{"compound": "gamma-indium monoselenide", "method": "HSE06 with spin-orbit coupling", "calculated band gap [eV]": 1.21, "observed": "band gap 1.25 eV (γ, single crystal, 298 K, PL peak energy, exfoliated multilayer flake about 20 nm thick, photoluminescence)"}
{"compound": "WMo2C3", "space_group": "R32", "method": "r2SCAN", "calculated band gap [eV]": 0.00}
{"compound": "YRu2Si2", "space_group": "P4/nmm", "method": "r2SCAN", "calculated band gap [eV]": 0.00}
{"compound": "Rb2CuNbTe4", "space_group": "C2", "method": "HSE06", "calculated band gap [eV]": 1.49}
{"compound": "trigonal KSi₁₈C₁₈H₁₂Br", "space_group": "P312", "method": "r2SCAN", "calculated band gap [eV]": 3.51}
{"compound": "hexagonal trivanadium tetrasulfide", "space_group": "P6₃/m", "method": "HSE06", "calculated band gap [eV]": 1.09}
{"compound": "orthorhombic K₇BaSbTe₃", "space_group": "Immm", "method": "HSE06", "calculated band gap [eV]": 1.61}
{"compound": "monoclinic aluminum thiophosphate", "space_group": "P2₁/c", "method": "r²SCAN+rVV10", "calculated band gap [eV]": 2.86}